DFT results

compound; case; theory; remark; effective migration barrier over 10 Å, measured from the lowest site [eV]
one extra Ru atom in porous carbon-doped silicon oxide (SiCOH) with two methyl groups for each three Si; charge q = 0, average of all cells; r²SCAN; "not checked against measurements; the glass is a bond-switching model; an electronic state is unsure; a saddle is unconfirmed; a lower path may be missing"; 2.26